Computed values

| compound | symmetry | system | functional | remark | energy relative to the unstrained structure [meV atom⁻¹] | mean biaxial stress (tension positive) [GPa] |
|---|---|---|---|---|---|---|
| Ga3AlN3Sb | Cm | +2.4% biaxial strain in the (001) plane | r2SCAN+D4 | - | 8.581 | 3.912 |
| zinc selenide ZnSe | P3m1, #156 | +1% biaxial strain in the (0001) plane | Stillinger-Weber (force field) | - | 1.623 | 1.151 |
| Ta₄Au intermetallic | I4/m, #87 | +1% biaxial strain in the (110) plane | PET-OMAD-S (machine-learned potential) | - | 2.418 | 2.189 |
| AgBS₂ | C2/c, #15 | -2% biaxial strain in the (001) plane | r2SCAN+D3(BJ) | doubtful: it relaxed to a cell whose proportions differ from the given one's by over 8% | 4.589 | -2.031 |